hexagonal IrCsTe2 (#194) by GGA-PBEsol → hole conductivity effective mass (directional harmonic mean) 1.080 m_e, polycrystalline shear modulus in the Voigt-Reuss-Hill approximation 26.74 GPa, Hill Young's modulus EH 67.95 GPa, elastic constant C11 108.0 GPa, elastic constant C12 43.42 GPa